compound  symmetry  system  method  result
intermetallic BaMgAu2Zn  -  thin film exposing the (100) face, about 9 Å thick  DFT-PBEsol  DOS within ~0.2 eV of EF 0.551 states/eV per atom
orthorhombic NaTl3Br4 (sodium thallium bromide)  Cmmm  -  MACE-MPA-0 (machine-learned potential)  bulk modulus B 19 GPa